We ran RPBE on rescaled rev-vdW-DF2 geometries on titanium replacing one silicon atom 3.4 Å beneath the TiSi(210) surface terminated by silicon and titanium (axes b < c < a) (remark: the same calculation in rev-vdW-DF2 missed its lab check on pure metals) and found that its substitution energy of Ti for Si relative to bulk Ti and bulk Si is 2.69 eV and its E_segr from a like site at 5.0 Å depth to this site (negative if exothermic) is 0.06 eV.